First-principles data

## antiferrodistortive strontium titanium oxide, W(Ti), charge +1, spin 1/2, about C1 symmetry, nucleus: Ti with 6 O at 1.89 to 2.00 Å, 3.92 Å from the atom with the most spin
HSE06 results
remark: not checked against measurements; some of the distortion may be the host's own
⁴⁷Ti quadrupolar coupling constant: 7.89 MHz
asymmetry parameter η: 0.79

## aqueous cleavage of the Si-O bond of Si-OH at a corner of the cube Si8O12, whose other corners bear H (a cluster model of SiO2) by water, neat H₂O, associative path, 3 added explicit H₂O
PBE0-D3(BJ)/SMD//B3LYP-D4 results
remark: this method missed its lab check
G(reactant complex) − G(separated reactants) at 25 °C: 11.6 kJ/mol
G(TS1) − G(separated reactants) for Si–O formation at 25 °C: 60.5 kJ/mol
Gibbs free energy of the first intermediate (adduct) relative to the separated reactants at 25 °C: 57.3 kJ/mol
ΔG(IM2) relative to isolated reactants (adduct, T = 25 °C): 91.8 kJ/mol
Gibbs free energy of the third intermediate (adduct) relative to the separated reactants at 25 °C: 55.0 kJ/mol
ΔG‡ of TS4 (Si–O bond scission) measured from the separated reactants at 25 °C: 61.9 kJ/mol

## C (space group Fd-3m), Na on C's site, charge 0, spin 3/2, about Td symmetry, nucleus: Na with 12 C at 1.90 to 2.57 Å, part of the defect, 1.9 Å from the atom with the most spin
PBEsol on HSE06 geometries results
²³Na quadrupolar coupling constant CQ: 0.00 MHz
N↑ − N↓ in the atom's Voronoi cell: 0.158 electrons

## monoclinic zirconium oxide (space group P21/c), nearest-neighbor Si(Zr)–F(O) pair, charge +1, at a 3-fold site of O, C1 symmetry, atom: the defect's Si, with 5 O as neighbours
RPBE at r2SCAN's lattice results
Einstein wavenumber ν̃_E in the stiffest direction with the remaining atoms held fixed: 513 cm-1

## an O vacancy with added F near the interface of Al2SiO5 on GaN(0001), 0.8 Å into the amorphous Al2SiO5 from interface 1, the Ga face, (0001), of GaN against Al2SiO5
HISS results
remark: one site in one model; a lower structure may be missing; not checked against measurements
reaction energy ΔE of passivation by atom exchange with F2 molecules, for a Fermi level in the middle of the GaN band gap (ΔE < 0 if exothermic): -4.79 eV
ΔEr of passivation by HF releasing 1/2 H2 (ΔEr < 0 exothermic), EF = midgap of GaN: -1.74 eV

## slab model of the tetragonal Hf0.5Zr0.5O2 (101) surface (P42/nmc, free-standing, 5 cation layers), cations ordered in alternating Hf and Zr planes, 3 NH3 added to each face of the 45 Å² surface cell, Miller indices for a 3.6 × 3.6 × 5.2 Å cell
r2SCAN on r2SCAN+rVV10 geometries results
remark: not checked against measurements; it may have no barrier to the lower form; sensitive to the arrangement of H; only metastable
magnitude of the vacuum-level step across the film: 0.08 eV

## bare silicon (111) in the adatom and rest-atom (2×2) reconstruction, C atom (in CH3; bonded to 3 H, and to Si of the surface) of reacted AlMe2Cl (split into CH3AlCl (on Si) and CH3 (on Si)), at a coverage of 0.65/nm²
r2SCAN on r2SCAN+rVV10 geometries results
remark: the real surface's full reconstruction is left out; other products may be lower
Q_Bader of C (ground state): -0.72 e
Bader charge on C in the core-hole state, including the charge of the hole: -1.40 e
screening electrons gained by the adsorbate with the core hole (Bader count, which overstates charge transfer): 0.28

## Co (space group Fm-3m), solute Si on the (111) surface, unreconstructed, with the B step (close-packed, with a triangular microfacet), on the vicinal (332) surface with terraces 11.3 Å wide, one Si per 7.3 Å of step, with Si in place of a top-layer Co atom at the step's foot
RPBE on rescaled PBEsol geometries results
Si site moment, m(Si): 0.1 μB